r²SCAN0 run on As2 Ge2 Te5 (space group P-3m1), Cd substitutional on Ge (Cd_Ge), 12.5% Cd substitution finished: calculated width of the largest electronic gap close to E_F = 1.255 eV, calculated occupied-unoccupied gap = 1.255 eV
r2SCAN run on Co1 Ir2 Sc3 (space group P-3m1) finished: DOS within ~0.4 eV of E_F = 0.335 states/eV per atom, DOS spin polarization near E_F = 7.61 %, maximum atom-resolved spin moment = 1.361 Bohr magnetons
PBEsol run on Rh1 Ti1 Zn1 (space group P-3m1) finished: elastic constant C33 = 296.3 GPa, elastic constant C44 = 29.47 GPa, VRH Poisson's ratio = 0.378, polycrystalline longitudinal sound velocity = 5.306 km s⁻¹, polycrystalline transverse sound velocity = 2.352 km s⁻¹, Debye temperature (elastic) = 326.6 K
PBEsol run on C2 N3 Nb4 V1 (space group Amm2), neutral vanadium-site vacancy (v_V), 50-site supercell finished: DOS within ~0.4 eV of E_F = 0.458 states/eV per atom